| Compound | Symmetry | Method | Reflectance (450 nm) [%] | Reflectance (550 nm) [%] | Reflectance (633 nm) [%] | Reflectance (650 nm) [%] |
|---|---|---|---|---|---|---|
| PtCuZnAl | F-43m | r2SCAN | 36 | 63 | 89 | 90 |
| Sc$_6$Pt$_5$In | Cmmm | r2SCAN | 26 | 40 | 53 | 56 |